Computed values

1. ZrTiSi2O8 in P3: PET-MAD-S 1.6+D3(BJ) (machine-learned potential) mixing energy relative to ZrSiO4 and TiSiO4 in the P321 structure -2.040 meV atom⁻¹